Simulation summary

At the transition-state theory on rev-vdW-DF2//r2SCAN+rVV10 level, the reaction O-H* + HfCl4 → O-HfCl3* + HCl at a full inhibitor layer of butanethiol (bound by BuSH + OH* → C4H9S* + H2O; 3.8 per nm²), less one molecule per cell, on hydroxylated monoclinic HfO2(-111), with 2.3 terminal OH and 2.3 bridging OH per nm² (1.31 nm² cell, gas at 10 Pa) (remark: not checked against measurements; from a constrained structure, not a true saddle; with estimated vibrations) shows an Arrhenius activation energy of the reaction from the adsorbed state at 250 °C of 0.61 eV, a log10 of the rate constant from the adsorbed state in s⁻¹ at 250 °C of 7.2, a log10 of the reverse rate constant in s⁻¹ at 250 °C of 12.6 and a log10 of the reaction probability per impingement at T = 250 °C of 0.0. According to transition-state theory on r2SCAN+rVV10, the reaction Ru(acac)2(CO)2 → Ru(acac)(CO)2* + acac* (Ru(acac)2(CO)2 = bis(acetylacetonato)dicarbonylruthenium) on clean copper (111) surface (in-plane cell area 1.48 nm², pressure of the gas 10 Pa) (remark: this method missed its lab check on sticking probabilities; a higher saddle may lie on the way; the adsorbed molecule has a nearly broken bond) has an Arrhenius activation energy of the reaction from the adsorbed state at 250 °C of 0.16 eV, a log10 of the first-order pre-exponential factor for reaction of the adsorbed species in s⁻¹ at 250 °C of 12.6, a log10 of the rate constant from the adsorbed state in s⁻¹ at 250 °C of 11.0 and a log10(forward TOF / s⁻¹) at 250 °C, without the back reaction of 4.1. At the transition-state theory on r2SCAN+rVV10 level, the reaction [C3H4F3S]* + HfCl4 → Cl* + [C3H4F3S]HfCl3 at a full inhibitor layer of CF3C2H4SH (bound by CF3C2H4SH → C3H4SF3* + ½ H2; 5.7 per nm²), less one molecule per cell, on clean ruthenium (0001) surface (in-plane cell area 1.57 nm², pressure of the gas 10 Pa) (remark: not checked against measurements; from a constrained structure, not a true saddle; the products lie above the transition state; the reference layer relaxed to a lower form; the top may be a constrained point on the way into the layer; with estimated vibrations) shows an Arrhenius activation energy of the reaction from the adsorbed state at 250 °C of 0.52 eV, a log10 of the first-order pre-exponential factor for reaction of the adsorbed species in s⁻¹ at 250 °C of 12.4, a log10 of the rate constant from the adsorbed state in s⁻¹ at 250 °C of 7.3 and a log10 of the reaction probability per impingement at T = 250 °C of -6.1. According to transition-state theory on r2SCAN+rVV10, the reaction O-H* + Zr(NMe2)4 → O-Zr(NMe2)3* + HNMe2 (Zr(NMe2)4 = tetrakis(dimethylamido)zirconium) at a full inhibitor layer of acetylacetone (enol) (bound by Hacac + OH* → C5H7O2* + H2O; 3.0 per nm²) on hydroxylated m-ZrO$_2$($\bar{1}$11) with 4.5 bridging OH/nm² (in-plane cell area 1.33 nm², pressure of the gas 10 Pa) (remark: not checked against measurements; the inhibitors move aside, over an unknown barrier; with estimated vibrations) has an Arrhenius activation energy of the reaction from the adsorbed state at 250 °C of 2.58 eV, a log10 of the first-order pre-exponential factor for reaction of the adsorbed species in s⁻¹ at 250 °C of 6.8, a log10 of the rate constant from the adsorbed state in s⁻¹ at 250 °C of -18.0, a log10 of the reverse rate constant in s⁻¹ at 250 °C of 12.7 and a log10 of the reaction probability per impingement at T = 250 °C of -31.6. At the transition-state theory on optB88-vdW//r2SCAN+rVV10 level, the reaction HfI4 → HfI3* + I* at a full inhibitor layer of butanethiol (bound by BuSH → C4H9S* + ½ H2; 6.1 per nm²), less one molecule per cell, on clean tungsten (110) surface (in-plane cell area 1.48 nm², pressure of the gas 10 Pa) (remark: not checked against measurements; from a constrained structure, not a true saddle; the inhibitors move aside, over an unknown barrier; the reference layer relaxed to a lower form; the top may be a constrained point on the way into the layer; with estimated vibrations) shows an Arrhenius activation energy of the reaction from the adsorbed state at 250 °C of 2.23 eV, a log10 of the rate constant from the adsorbed state in s⁻¹ at 250 °C of -9.0, a log10 of the reverse rate constant in s⁻¹ at 250 °C of 4.4 and a log10(forward TOF / s⁻¹) at 250 °C, without the back reaction of -16.9. At the transition-state theory on rev-vdW-DF2//r2SCAN+rVV10 level, the reaction Ru(tmm)(CO)3 → C7H5O3Ru* + H* (by C-H scission, on the surface's metal atoms; Ru(tmm)(CO)3 = tricarbonyl(trimethylenemethane)ruthenium) on Mo(110) + (2×1)-O(3-fold hollow) at θ = 1/2 (in-plane cell area 1.12 nm², pressure of the gas 10 Pa) (remark: this method missed its lab check on sticking probabilities; a lower, reacted state exists; the saddle may be that of another motion) shows an Arrhenius activation energy of the reaction from the adsorbed state at 250 °C of 0.93 eV, a log10 of the rate constant from the adsorbed state in s⁻¹ at 250 °C of 5.3, a log10 of the reverse rate constant in s⁻¹ at 250 °C of 3.3 and a log10 of the reaction probability per impingement at T = 250 °C of -7.5. At the transition-state theory on ωB97M-V//r2SCAN+rVV10 level, the reaction [C8H18O3P]* + Ru(tmm)(CO)3 → [C8H18O3P]Ru(tmm)(CO)2* + CO (Ru(tmm)(CO)3 = tricarbonyl(trimethylenemethane)ruthenium) at a full inhibitor layer of octylphosphonic acid (bound by OctPO3H2 + OH* → PC8H18O3* + H2O; 4.1 per nm²), less one molecule per cell, on amorphous SiO$_2$ with 4.1×10¹⁴ OH/cm² (in-plane cell area 1.45 nm², pressure of the gas 10 Pa) (remark: not checked against measurements; an unconfirmed saddle; one patch of a glass that a learned potential made; the reference layer relaxed to a lower form; the slab has a lower form; with estimated vibrations) shows an Arrhenius activation energy of the reaction from the adsorbed state at 250 °C of 2.01 eV, a log10 of the rate constant from the adsorbed state in s⁻¹ at 250 °C of -7.5, a log10 of the reverse rate constant in s⁻¹ at 250 °C of 9.0 and a log10 of the reaction probability per impingement at T = 250 °C of -20.1. According to transition-state theory on optB88-vdW//r2SCAN+rVV10, the reaction Ru(tmm)(CO)3 → Ru(tmm)(CO)2* + CO (Ru(tmm)(CO)3 = tricarbonyl(trimethylenemethane)ruthenium) on TiN(111) fully covered by NH groups sitting where the next N atoms would be (in-plane cell area 0.93 nm², pressure of the gas 10 Pa) (remark: r2SCAN+rVV10 missed its lab check on sticking probabilities) has an Arrhenius activation energy of the reaction from the adsorbed state at 250 °C of 1.52 eV, a log10 of the rate constant from the adsorbed state in s⁻¹ at 250 °C of -0.5 and a log10 of the reaction probability per impingement at T = 250 °C of -12.9. According to transition-state theory on rev-vdW-DF2//r2SCAN+rVV10, the reaction Mo(NMe2)3* + H2 → MoH(NMe2)2* + HNMe2 on wurtzite CoO(0001) with 5.7 bridging OH per nm² (a model of cobalt's native oxide), carrying the product of O-H* + Mo(NMe2)4 → O-Mo(NMe2)3* + HNMe2 (1.40 nm² cell, gas at 10 Pa) (remark: not checked against measurements; a higher saddle may lie on the way; the precursor's own reaction is doubtful; the reference surface relaxed to a lower form; this method nearly closes the oxide's gap) has an Arrhenius activation energy of the reaction from the adsorbed state at 250 °C of 0.54 eV, a log10 of the rate constant from the adsorbed state in s⁻¹ at 250 °C of 6.0 and a log10 of the reaction probability per impingement at T = 250 °C of -7.4. At the transition-state theory on rev-vdW-DF2//r2SCAN+rVV10 level, the reaction MoOCl3* + H2 → MoHOCl2* + HCl on amorphous Ta2O5 with 4.7 OH per nm², carrying the product of O-H* + MoOCl4 → O-MoOCl3* + HCl (1.27 nm² cell, gas at 10 Pa) (remark: not checked against measurements; a lower path may exist; one patch of a glass that a learned potential made; the precursor's own reaction is doubtful; the slab has a lower form) shows an Arrhenius activation energy of the reaction from the adsorbed state at 250 °C of 0.98 eV, a log10 of the rate constant from the adsorbed state in s⁻¹ at 250 °C of 0.9, a log10 of the reverse rate constant in s⁻¹ at 250 °C of 8.6 and a log10 of the reaction probability per impingement at T = 250 °C of -12.1. At the transition-state theory on HSE06-D3(BJ)//r2SCAN+rVV10 level, the reaction MoH(C5H5)2* + H2 → MoH2(C5H5)2* + H* (with that H on an atom that held the fragment, and then MoC10H12 leaves to the gas) on β-Si3N4(0001) with 6.0 OH and 6.0 NH per nm², carrying the product of O-H* + MoCp2H2 → O-MoH(C5H5)2* + H2 (1.50 nm² cell, gas at 10 Pa) (remark: not checked against measurements; the slab has a lower form) shows an Arrhenius activation energy of the reaction from the adsorbed state at 250 °C of 1.39 eV, a log10 of the rate constant from the adsorbed state in s⁻¹ at 250 °C of -2.9, a log10 of the reverse rate constant in s⁻¹ at 250 °C of -3.1, an Arrhenius activation energy for desorption of the gaseous product at 250 °C of 0.89 eV, a base-10 logarithm of the product desorption rate constant in s⁻¹ at 250 °C of 9.8 and a log10 of the reaction probability per impingement at T = 250 °C of -15.5. According to transition-state theory on rev-vdW-DF2//r2SCAN+rVV10, the reaction Ta(NMe2)5 → Ta(NMe2)4* + NMe2* (Ta(NMe2)5 = pentakis(dimethylamido)tantalum) at a full inhibitor layer of aniline (bound by aniline → C6H6N* + ½ H2; 3.9 per nm²), less one molecule per cell, on bare cubic TaN(100), distorted (1.54 nm² cell, gas at 10 Pa) (remark: not checked against measurements; from a constrained structure, not a true saddle; its electronic state is in doubt; the ideal slab's distortion is peculiar to this cell; with estimated vibrations) has an Arrhenius activation energy of the reaction from the adsorbed state at 250 °C of 2.50 eV, a log10 of the rate constant from the adsorbed state in s⁻¹ at 250 °C of -13.9 and a log10 of the reaction probability per impingement at T = 250 °C of -26.3.